Simulation summary

At the transition-state theory on r2SCAN+rVV10 (no better than guessing on published processes) level, the initial uptake of bis(ethylcyclopentadienyl)ruthenium after the inhibitor benzenethiol (100 Pa; a layer with a one-molecule gap in each cell wherever it stays) on clean Cu(111) vs. methylated amorphous SiO2 as a proxy for SiOCH, with Si-CH3 and OH densities of 2.8 and 1.4 nm⁻² (gas-phase precursor at a pressure of 10 Pa) (remark: this method missed its lab check on sticking probabilities; first steps on ideal surfaces, not a film's selectivity; one patch of a glass that a learned potential made; the limits are for a further step that takes 1 s or no time; the slab may have a lower form; this approach missed its lab check on selectivity; uptake on Cu(111) may be too high; uptake on SiOCH may be too high) shows a lower limit of log10 r_uptake(Cu(111)) − log10 r_uptake(SiOCH) at 150 °C of -9.4 and an upper limit of log10 of the uptake rate on Cu(111) over that on SiOCH at 150 °C of -5.5.